Q: What does HISS give for Cl on O's site in amorphous InGaZnO4 (remark: a learned potential made the glass; not checked against measurements; some of the neutral vacancies are shallow in r2SCAN, and may ionise in a larger cell)?
A: The standard deviation over sites of the Fermi level, counted upwards from the conduction band minimum, at which the ion takes two electrons and parts into a neutral O vacancy and a distant ion (charge +1) is 0.43 eV.

Q: What does DFT-r2SCAN give for F on O's site in amorphous Ga-Zn oxide (Ga:Zn = 5:1) (remark: a learned potential made the glass; not checked against measurements)?
A: The standard deviation over sites of the Fermi level, counted upwards from the conduction band minimum, at which the ion takes two electrons and parts into a neutral O vacancy and a distant ion (charge +1) is 0.30 eV.